{"compound": "V6C3N2", "space_group": "C2/m", "method": "PET-OMAD-S (machine-learned potential)", "enthalpy of formation [eV atom⁻¹]": -0.9}
{"compound": "In2Si2TeS5", "space_group": "Cm", "method": "rVV10", "enthalpy of formation [eV atom⁻¹]": -0.6}
{"compound": "Zr3C", "space_group": "Immm", "method": "SCAN+rVV10", "remark": "doubtful: it includes the strain energy of another functional's geometry", "enthalpy of formation [eV atom⁻¹]": -0.5}
{"compound": "Cd3BeTe4", "space_group": "I-42m", "method": "DFT-HSE06", "enthalpy of formation [eV atom⁻¹]": -0.6}
{"compound": "LaBiSc2O6", "space_group": "Imm2", "method": "DFT-r2SCAN", "enthalpy of formation [eV atom⁻¹]": -3.2}
{"compound": "GaNiPtLa", "space_group": "R3m", "method": "DFT-PBEsol", "enthalpy of formation [eV atom⁻¹]": -0.7}
{"compound": "Cd2Rh", "space_group": "P4/mmm", "method": "MACE-MPA-0 (machine-learned potential)", "enthalpy of formation [eV atom⁻¹]": -0.2}
{"compound": "Ga2SrGe2O8", "space_group": "P-3", "method": "DFT-PBEsol", "enthalpy of formation [eV atom⁻¹]": -2.0}
{"compound": "RhNiMg4", "space_group": "Cmmm", "method": "DFT-r2SCAN", "enthalpy of formation [eV atom⁻¹]": -0.3}
{"compound": "cinnabar (HgS)", "method": "SCAN+rVV10", "enthalpy of formation [eV atom⁻¹]": -0.2, "experimental value": "formation enthalpy -13.9 kcal/mol (cinnabar (red))"}
{"compound": "TiYC", "space_group": "P4/nmm", "method": "MACE-MPA-0 (machine-learned potential)", "enthalpy of formation [eV atom⁻¹]": -0.2}
{"compound": "MoTaSe3Te", "space_group": "P3m1", "method": "rVV10", "enthalpy of formation [eV atom⁻¹]": -0.5}
{"compound": "Nb3LiO8", "space_group": "C2/c", "method": "DFT-PBEsol", "enthalpy of formation [eV atom⁻¹]": -2.7}
{"compound": "TaMoS3Se", "space_group": "P3m1", "method": "r2SCAN+D3(BJ)", "enthalpy of formation [eV atom⁻¹]": -1.0}
{"compound": "Zr3Rh", "space_group": "Pm-3n", "method": "DFT-r2SCAN", "enthalpy of formation [eV atom⁻¹]": -0.3}
{"compound": "Al2In3PAs4", "space_group": "R3m", "method": "DFT-HSE06", "enthalpy of formation [eV atom⁻¹]": -0.4}